Computed values

Within DFT-LDA, Ag2Au2La (Immm) (remark: doubtful: it includes the strain energy of another functional's geometry) is found to have an energy of mixing from LaAu4 and LaAg4 in the I4/mmm structure of -38.96 meV/atom.